Computed values

a vacancy of W in free-standing monolayer WS2 (2H) under 2% biaxial compression was studied in dielectric-dependent range-separated hybrid r2SCAN (remark: such values missed their lab check), where its (+1/0) level relative to the valence band maximum equals 0.32 eV, its (+1/0) level's depth below the conduction band minimum equals 2.80 eV, its (+1/0) transition level referenced to vacuum equals -6.04 eV, its (0/-1) level relative to the valence band maximum equals 1.65 eV, its (0/-1) level's depth below the conduction band minimum equals 1.47 eV and its (0/-1) transition level referenced to vacuum equals -4.71 eV.
Within r2SCAN+rVV10, one Rh atom on free-standing monolayer 1H-MoSe2 with O in place of one Se of the upper face (at the transition state for passing through) is found to have an atom height above the monolayer mid-plane of 1.02 Å, a net atomic charge of Rh from Bader analysis of 0.15 e, a m_Hirshfeld(Rh) of 0.17 μB, a net spin moment of 1 μB, a minimum Rh–O separation of 2.02 Å and a minimum Rh–Se separation of 2.36 Å.